Calculated properties

| Crystal | Symmetry | Theory | Quadrupole coupling of ²²⁹Th [MHz] |
|---|---|---|---|
| Na2ThF6 | P321 | r2SCAN | 181.4 |